When CdHfMg2 [P4/mmm] is calculated with r²SCAN, the density of states within about 0.2 eV of the Fermi energy is 0.626 states/eV per atom and the average Fermi velocity is 4.822 10⁵ m/s.

We ran GGA-PBEsol on Au3Ge [Pm-3m] and found that its incompressibility is 138 GPa.

When wurtzite ZnSe [P63mc] (-0.75% uniaxial strain along [1-100]) is calculated with HSE, the lattice parameter along the a axis is 4.007 Å, the cell length c is 6.613 Å, the ρ is 5.187 g/cm3, the mean NN distance is 2.462 Å, the shortest Zn nearest-neighbour distance is 2.462 Å and the longest Zn bond length in the first coordination shell is 2.472 Å. Experiment gives unstrained ZnSe (wurtzite, P63mc) a = 3.996, c = 6.55 Å and a density of 5.26 g/cm³ (300 K).

We ran r2SCAN+D3(BJ) on Lu2O5Se [Aem2] and found that its ρ is 7.783 g/cm3, its mean NN distance is 1.897 Å, its lattice parameter along the a axis is 10.53 Å, its b-axis lattice constant is 15.65 Å, its cell length c is 5.272 Å and its average distance from the Lu site to its first coordination shell is 2.133 Å.

When ordered Rb0.5Li0.5HBrCl [C2] is calculated with GGA-PBEsol, the calculated Eg^dir is 4.650 eV.

We ran GGA-PBEsol on CaMgOS [P63mc] and found that its lowest zone-center optical phonon frequency (negative if imaginary) is 96.45 cm⁻¹.

When Fe4NiGa2 [R-3m] (+1.5% biaxial strain in the (0001) plane, other dimensions held) is calculated with optB88-vdW, the calculated E_gap is 0.0 eV.

We ran PET-OMat-S (machine-learned potential) on Co5FeGe3 [P6_3/mcm] and found that its incompressibility is 177 GPa.

We ran AM05 on FeLa2OsSi4 [Amm2] (remark: doubtful: it includes the strain energy of another functional's geometry) and found that its enthalpy of formation is -0.7 eV per atom.

We ran GAM on AlBiGaN [Pmn2_1] (remark: doubtful: it includes the strain energy of another functional's geometry) and found that its enthalpy of formation is 0.3 eV per atom.

When C3H12GaN [R3m] (at 4 GPa) is calculated with HSE06+D3, the lowest zone-center optical phonon frequency (negative if imaginary) is -198.3 cm⁻¹.

We ran LDA on CN2OTe2 [P2_12_12_1] (remark: doubtful: it includes the strain energy of another functional's geometry) and found that its enthalpy of formation is 0.4 eV per atom.

We ran r²SCAN on FeSbSe [P2_1/c] (under biaxial strain of +2.4% in the (001) plane) and found that its longest Fe bond length in the first coordination shell is 2.811 Å and its strain perpendicular to the (001) plane is -0.903 %.

We ran r²SCAN on BaMoS3 [Pm-3m] and found that its ρ is 4.964 g/cm3, its mean NN distance is 2.596 Å, its lattice parameter along the a axis is 4.794 Å and its average nearest-neighbor distance at the 2-coordinate S site is 2.397 Å.

When C2GaSiTi4 [P-6m2] is calculated with MS-PBEl, the calculated E_gap is 0.0 eV.

When CoGeSc2Sn [C2/m] is calculated with HSE, the enthalpy of formation is -0.6 eV per atom.

When Fe2InY2 [Cmmm] is calculated with r²SCAN, the density of states within about 0.2 eV of the Fermi energy is 0.801 states/eV per atom.

When Ga2LaMgNi2 [P-3m1] (under biaxial strain of +2.4% in the (0001) plane) is calculated with TPSS, the density of states within about 0.2 eV of the Fermi energy is 0.639 states/eV per atom.

We ran GGA-PBEsol on Co3Mn5Ni6 [Cm] (remark: doubtful) and found that its volume is 10 A^3/atom.

When CaAuZn2Ga [I4mm] is calculated with GGA-PBEsol, the lowest zone-center optical phonon frequency (negative if imaginary) is 67.70 cm⁻¹.

We ran PET-OMAD-S (machine-learned potential) on AlAs6In5 [P3m1] and found that its volume is 27 A^3/atom.

When CsO4OsRb [I-4] is calculated with LDA, the volume is 24 A^3/atom.

We ran r²SCAN on Pt4CuAl3 [P2/m] and found that its average nearest-neighbor distance at the 12-coordinate Pt site is 2.730 Å.

We ran GGA-PBEsol on GeSeU [I4/mmm] (uniaxially strained by +1% along [001]) and found that its density of states within about 0.2 eV of the Fermi energy is 1.739 states/eV per atom, its spin polarisation near the Fermi level is 74.15 %, its largest local magnetic moment (spin contribution) is 1.669 Bohr magnetons, its energy relative to the unstrained structure is 0.616 meV per atom and its axial stress under uniaxial loading (tensile positive) is 1.045 GPa. Measurements on unstrained GeSeU (UGeTe type, I4/mmm) find an ordered moment of 0.3 μB (for U).

We ran r²SCAN on Ca3RhO6 [Fm-3m] and found that its enthalpy of formation is -2.0 eV per atom.

When BaHfS4Sr [I4mm] is calculated with r²SCAN, the calculated E_gap is 1.1 eV.

When Co5Ir2Pt3 [P3m1] (under biaxial strain of +1.5% in the (0001) plane) is calculated with GGA-PBEsol, the calculated E_gap is 0.0 eV.

We ran HSE06@PBE on a sheet of SnS2 (-1.2% biaxial strain in its plane) and found that its ionization potential is 7.3 eV.

When ordered Li0.5K0.5PbCl3 [R3] is calculated with GGA-PBEsol, the hole effective mass mh* harmonically averaged over directions is 0.914 m₀ and the median of the optical transition energies is 6.249 eV.

When Cu2ZnSiS4 [Pc] (-4.5% biaxial strain in the (001) plane) is calculated with GGA-PBEsol, the energy relative to the unstrained structure is 35.58 meV per atom and the average of the two in-plane principal stresses (tension taken as positive) is -6.881 GPa.

When Hf2N4VZr [Pmmm] (at 12 GPa) is calculated with GGA-PBEsol, the volume is 10 A^3/atom.

When C14H14Br2N2OZn [P-1] is calculated with evGW0@r2SCAN, the calculated Eg^dir is 4.315 eV.